First-principles data

compound & space group & system & functional & remark & result \\
\hline
Rh$_5$Sc$_3$B$_2$ & P4/mbm & r2SCAN-optimized geometry & r2SCAN + spin-orbit coupling + Boltzmann transport with a constant relaxation time & the same calculation in r2SCAN missed its lab check on Hall coefficients for a constant mean free path; so anisotropic that a polycrystal's value can lie far from the mean & weak-field ordinary Hall coefficient at 295 K with the magnetic field along the a axis 4.80 ×10⁻¹⁰ m³/C; R$_H$ (ordinary, B → 0, B ∥ c, T = 295 K, negative if electron-like) 11.0 ×10⁻¹⁰ m³/C; ordinary R$_H$ at 295 K (low-field limit, directional average, negative if electron-like) 6.88 ×10⁻¹⁰ m³/C \\
rock-salt SnSb & Fm-3m & r2SCAN structure & r2SCAN + Boltzmann transport with a constant relaxation time & this method missed its lab check on Hall coefficients for a constant mean free path; without dispersion, so weakly bound layers or chains may lie too far apart & ordinary low-field Hall coefficient R$_H$ at 295 K (negative for electrons) -1.79 ×10⁻¹⁰ m³/C \\
CsCl-type LuPd & Pm-3m & - & RPBE + Boltzmann transport with electron-phonon scattering & the same calculation in r2SCAN missed its lab check on Hall coefficients for a constant mean free path & ordinary low-field Hall coefficient R$_H$ at 295 K (negative for electrons) -0.795 ×10⁻¹⁰ m³/C; phonon-limited Hall mobility μ$_H$ at 295 K 10 cm²/Vs \\
TlAu$_5$K$_3$ & Imma & after r2SCAN structural relaxation, unit cell with a < c < b & r2SCAN + Boltzmann transport with a constant mean free path & this method missed its lab check & weak-field ordinary Hall coefficient at 295 K with the magnetic field along the a axis -12.7 ×10⁻¹⁰ m³/C; ordinary Hall coefficient for B ∥ b and ω$_{cτ}$ ≪ 1 at 295 K (R$_H$ < 0 for electrons) -12.9 ×10⁻¹⁰ m³/C; R$_H$ (ordinary, B → 0, B ∥ c, T = 295 K, negative if electron-like) -2.44 ×10⁻¹⁰ m³/C; ordinary R$_H$ at 295 K (low-field limit, directional average, negative if electron-like) -9.36 ×10⁻¹⁰ m³/C \\
L12 Pt$_3$Sc & Pm$\bar{3}$m & r2SCAN-optimized geometry & LAK + Boltzmann transport with a constant mean free path & the same calculation in r2SCAN missed its lab check & ordinary low-field Hall coefficient R$_H$ at 295 K (negative for electrons) 2.94 ×10⁻¹⁰ m³/C \\
Pd7Ga3 & C2/m & r2SCAN structure, axes b < c < a & r2SCAN + spin-orbit coupling + Boltzmann transport with a constant mean free path & the same calculation in r2SCAN missed its lab check; so anisotropic that a polycrystal's value can lie far from the mean & ordinary R$_H$ at 295 K (low-field limit, directional average, negative if electron-like) 0.396 ×10⁻¹⁰ m³/C \\
Y2Ir3Si5 & Ibam & r2SCAN structure, axes c < a < b & r2SCAN + Boltzmann transport with a constant mean free path & this method missed its lab check; the bands' parts of the mean Hall coefficient nearly cancel, so unequal scattering could change even its sign & weak-field ordinary Hall coefficient at 295 K with the magnetic field along the a axis 3.53 ×10⁻¹⁰ m³/C; ordinary Hall coefficient for B ∥ b and ω$_{cτ}$ ≪ 1 at 295 K (R$_H$ < 0 for electrons) -2.79 ×10⁻¹⁰ m³/C; R$_H$ (ordinary, B → 0, B ∥ c, T = 295 K, negative if electron-like) 2.34 ×10⁻¹⁰ m³/C; ordinary R$_H$ at 295 K (low-field limit, directional average, negative if electron-like) 1.03 ×10⁻¹⁰ m³/C \\
CuTi$_2$ & I4/mmm & - & PBEsol + Boltzmann transport with electron-phonon scattering & the same calculation in r2SCAN missed its lab check on Hall coefficients for a constant mean free path & weak-field ordinary Hall coefficient at 295 K with the magnetic field along the a axis 6.26 ×10⁻¹⁰ m³/C; R$_H$ (ordinary, B → 0, B ∥ c, T = 295 K, negative if electron-like) 0.612 ×10⁻¹⁰ m³/C; ordinary R$_H$ at 295 K (low-field limit, directional average, negative if electron-like) 4.38 ×10⁻¹⁰ m³/C; lattice-scattering-limited Hall mobility at 295 K based on averages over directions 18 cm²/Vs \\
LaNi9Si2 & I41/amd & r2SCAN structure & HSE06 + Boltzmann transport with a constant relaxation time & the same calculation in r2SCAN missed its lab check on Hall coefficients for a constant mean free path; so anisotropic that a polycrystal's value can lie far from the mean & weak-field ordinary Hall coefficient at 295 K with the magnetic field along the a axis -1.50 ×10⁻¹⁰ m³/C; R$_H$ (ordinary, B → 0, B ∥ c, T = 295 K, negative if electron-like) 0.479 ×10⁻¹⁰ m³/C; ordinary R$_H$ at 295 K (low-field limit, directional average, negative if electron-like) -0.842 ×10⁻¹⁰ m³/C \\
ZnPd$_2$ & Pnma & r2SCAN-relaxed structure, b < a < c & HSE06 + Boltzmann transport with a constant mean free path & the same calculation in r2SCAN missed its lab check & weak-field ordinary Hall coefficient at 295 K with the magnetic field along the a axis -7.32 ×10⁻¹⁰ m³/C; ordinary Hall coefficient for B ∥ b and ω$_{cτ}$ ≪ 1 at 295 K (R$_H$ < 0 for electrons) -1.79 ×10⁻¹⁰ m³/C; R$_H$ (ordinary, B → 0, B ∥ c, T = 295 K, negative if electron-like) 0.467 ×10⁻¹⁰ m³/C; ordinary R$_H$ at 295 K (low-field limit, directional average, negative if electron-like) -2.88 ×10⁻¹⁰ m³/C \\
Pt$_2$LuSi & Pnma & structure relaxed with r2SCAN, axes chosen so that a > b > c & r2SCAN + spin-orbit coupling + Boltzmann transport with a constant mean free path & the same calculation in r2SCAN missed its lab check & weak-field ordinary Hall coefficient at 295 K with the magnetic field along the a axis -0.914 ×10⁻¹⁰ m³/C; ordinary Hall coefficient for B ∥ b and ω$_{cτ}$ ≪ 1 at 295 K (R$_H$ < 0 for electrons) -7.76 ×10⁻¹⁰ m³/C; R$_H$ (ordinary, B → 0, B ∥ c, T = 295 K, negative if electron-like) -2.66 ×10⁻¹⁰ m³/C; ordinary R$_H$ at 295 K (low-field limit, directional average, negative if electron-like) -3.78 ×10⁻¹⁰ m³/C \\
LiPt2 & Fd-3m & r2SCAN structure & HSE06 + Boltzmann transport with a constant relaxation time & the same calculation in r2SCAN missed its lab check on Hall coefficients for a constant mean free path & ordinary low-field Hall coefficient R$_H$ at 295 K (negative for electrons) 1.79 ×10⁻¹⁰ m³/C \\
Cs & Fm$\bar{3}$m & r2SCAN-optimized geometry & PBEsol + Boltzmann transport with a constant mean free path & the same calculation in r2SCAN missed its lab check & ordinary low-field Hall coefficient R$_H$ at 295 K (negative for electrons) -6.19 ×10⁻¹⁰ m³/C \\
Be$_2$Zr & P6/mmm & r2SCAN-optimized geometry & HSE06 + Boltzmann transport with a constant mean free path & the same calculation in r2SCAN missed its lab check; the lattice has imaginary phonons at 295 K in one or more functionals & weak-field ordinary Hall coefficient at 295 K with the magnetic field along the a axis 0.536 ×10⁻¹⁰ m³/C; R$_H$ (ordinary, B → 0, B ∥ c, T = 295 K, negative if electron-like) 3.42 ×10⁻¹⁰ m³/C; ordinary R$_H$ at 295 K (low-field limit, directional average, negative if electron-like) 1.50 ×10⁻¹⁰ m³/C \\
Heusler SnPd$_2$Lu & - & r2SCAN-optimized geometry & r2SCAN + spin-orbit coupling + Boltzmann transport with a constant relaxation time & the same calculation in r2SCAN missed its lab check on Hall coefficients for a constant mean free path & ordinary low-field Hall coefficient R$_H$ at 295 K (negative for electrons) 3.42 ×10⁻¹⁰ m³/C \\
ZnBaSi & P6$_3$/mmc & r2SCAN-optimized geometry & PBEsol + Boltzmann transport with a constant mean free path & the same calculation in r2SCAN missed its lab check; the mean Hall coefficient's sign depends on the scattering that is assumed; so anisotropic that a polycrystal's value can lie far from the mean & weak-field ordinary Hall coefficient at 295 K with the magnetic field along the a axis -16.4 ×10⁻¹⁰ m³/C; R$_H$ (ordinary, B → 0, B ∥ c, T = 295 K, negative if electron-like) 6.83 ×10⁻¹⁰ m³/C; ordinary R$_H$ at 295 K (low-field limit, directional average, negative if electron-like) -8.63 ×10⁻¹⁰ m³/C \\